DFT results

rhombohedral GdKS2 (R-3m), N-for-S substitution (NS), 3.85% N by DFT (PBEsol) (remark: doubtful: the differences between the cells may be largely numerical noise or rounding) => mean dopant-site bond length (CN = 3) 2.248 angstrom
β-SeO2 (Pmc21), V substituting for Se (site 2 of 2), 1 in 8 by r²SCAN+rVV10 => mean dopant-site bond length (CN = 3) 1.821 angstrom, volume change per atom 2.769 %
α-As2Te3, Cr-for-Te substitution (CrTe) (site 3 of 3), 1 in 18 by r²SCAN+D3(BJ) => mean dopant-site bond length (CN = 3) 2.678 angstrom, volume change per atom -3.155 %
monoclinic BaGe3Se4 (Pm), P-for-Se substitution (PSe) (site 4 of 4), 1 in 16 by DFT (PBEsol) (remark: doubtful: the cells may differ in a second way, such as a distortion that only some of them made, so their differences needn't come from the stated change) => mean dopant-site bond length (CN = 3) 2.559 angstrom, volume change per atom -2.181 %
Hf2TaS5Te (P1), Se substituting for S (site 2 of 5), 1 in 20 by r²SCAN+D3(BJ) => mean dopant-site bond length (CN = 3) 2.656 angstrom
orthorhombic AsInS3 (Pnma), Si-for-As substitution (SiAs), 1 in 8 by r²SCAN+D3(BJ) => mean dopant-site bond length (CN = 3) 2.225 angstrom, volume change per atom 0.084 %
monoclinic AgNb3O8 (Cm), As-for-O substitution (AsO) (site 7 of 8), 1 in 24 by DFT (PBEsol) => mean dopant-site bond length (CN = 3) 2.317 angstrom, volume change per atom 3.311 %
orthorhombic PSc3 (Pnma), Mg-for-Sc substitution (MgSc) (3-fold site), 1 in 24 by DFT (r2SCAN) (remark: doubtful: a label or description may not fit the structure that was computed) => mean dopant-site bond length (CN = 3) 2.820 angstrom
triclinic GaSSe (P1), As-for-Se substitution (AsSe) (3-fold site), 12.5% As by DFT (PBEsol) => mean dopant-site bond length (CN = 3) 2.421 angstrom, volume change per atom 2.611 %
HfNb7C6Si2 (P3m1), W substituting for Nb (site 5 of 7), 3.57% W by DFT (r2SCAN) (remark: doubtful: a reported test of magnetic order or of stability may not show what is said of it) => mean dopant-site bond length (CN = 3) 2.108 angstrom
monoclinic Ag2CO3, Ir-for-Ag substitution (IrAg), 25% Ir by DFT (r2SCAN) => mean dopant-site bond length (CN = 3) 2.073 angstrom, volume change per atom -5.727 %
Te2As2Se, Sb substituting for Te in a sheet, 1 in 24 by DFT (r2SCAN) => mean dopant-site bond length (CN = 3) 2.710 angstrom
trigonal As2Ga3In3N4 (P3m1), Si-for-Ga substitution (SiGa) (site 2 of 3), 1 in 9 by DFT (r2SCAN) => mean dopant-site bond length (CN = 3) 1.769 angstrom, volume change per atom -0.175 %
tetragonal Ga2Se2Te (I4_1md), Cl-for-Se substitution (ClSe), 1 in 12 by DFT (r2SCAN) => mean dopant-site bond length (CN = 3) 2.882 angstrom, volume change per atom 0.548 %
triclinic Hf3Se10V2 (P-1), Bi-for-Se substitution (Bi_Se) (site 4 of 5), 1 in 20 by rVV10 (remark: doubtful: a label or description may not fit the structure that was computed) => mean dopant-site bond length (CN = 3) 3.091 angstrom
trigonal SSeSn (P3m1), P-for-Se substitution (PSe) (site 4 of 4), 25% P by r²SCAN+D3(BJ) (remark: doubtful: the cells may differ in a second way, such as a distortion that only some of them made, so their differences needn't come from the stated change) => mean dopant-site bond length (CN = 3) 2.551 angstrom, volume change per atom 0.091 %
monoclinic B3GaN2P2 (Cm), Zn-for-Ga substitution (ZnGa) (3-fold site), 1 in 4 by r²SCAN+D3(BJ) => mean dopant-site bond length (CN = 3) 2.022 angstrom, volume change per atom -0.009 %
hexagonal GaSrZn (P6_3/mmc), Ag-for-Zn substitution (AgZn), 1 in 8 by DFT (PBEsol) => mean dopant-site bond length (CN = 3) 2.674 angstrom, volume change per atom 1.112 %
orthorhombic AsS3Sb (Pnma), Hg-for-Sb substitution (HgSb), 1 in 8 by r²SCAN+D3(BJ) => mean dopant-site bond length (CN = 3) 2.454 angstrom
monoclinic CN4Si2 (Pc), Te-for-N substitution (TeN) (3-fold site), 1 in 16 by hybrid DFT (HSE06) => mean dopant-site bond length (CN = 3) 2.603 angstrom, volume change per atom 4.085 %
Mo4GaSe8 (I-4m2), S substituting for Se (3-fold site), 1 in 16 by DFT (r2SCAN) => mean dopant-site bond length (CN = 3) 2.337 angstrom
monoclinic NbO5Ta (P2/m), Br-for-O substitution (BrO) (site 4 of 6), 1 in 20 by DFT (r2SCAN) => mean dopant-site bond length (CN = 3) 2.728 angstrom, volume change per atom 6.686 %
hexagonal Bi2O9Si3 (P6_3/m), Ta-for-Bi substitution (TaBi), 1 in 4 by DFT (r2SCAN) => mean dopant-site bond length (CN = 3) 1.892 angstrom, volume change per atom 7.915 %
Yb3Si5 (P31m), Sn substituting for Si (3-fold site), 1 in 15 by DFT (r2SCAN) (remark: doubtful) => mean dopant-site bond length (CN = 3) 3.141 angstrom, volume change per atom 2.648 %